Computed values

rhombohedral BiAlO3 (11-20) (10.8 Å film) was studied in MS2, where its VBM depth below vacuum equals 5.8 eV.
Within GGA-PBE, the (100) surface of MgHg2Zn3O6 in C2 (15.2 Å film) is found to have a VBM depth below vacuum of 5.8 eV.
The (11-20) surface of CdHgSSe in R3m (8.5 Å film) was studied in PBE+D3, where its VBM depth below vacuum equals 5.8 eV.
AlN (11-20) (6.2 Å film) was studied in GGA-PBEsol, where its VBM depth below vacuum equals 5.9 eV. Experimentally, AlN (P63mc) has an ionisation energy of 9.5 eV (air-exposed epitaxial film, unchanged after sputter and anneal, synchrotron ARUPS).